Simulation summary

Calculations on the point defect La_Ba (6-fold site) in Ba4HfO6 [R-3c] (1 of 16 replaced) with r2SCAN+D3(BJ) yield a substitutional energy of -0.30 eV. Calculations on the point defect Sb_Pb (next to 1 S and 5 Te) in Pb6STe5 [P-1] (1 of 12 replaced) with WC (remark: doubtful: it includes the strain energy of another functional's geometry) yield a substitutional energy of 1.13 eV. With r2SCAN+rVV10, we obtain for the point defect As_Mg (4-fold site) in Mg3BN3 [P6_3/mmc] (1 of 18 replaced) a substitutional energy of 5.29 eV. Calculations on the point defect S_O (site 3 of 4) in Ag2CuAsO4 [P1] (1 of 16 replaced) with MACE-MPA-0 (machine-learned potential) yield a substitutional energy of 1.44 eV.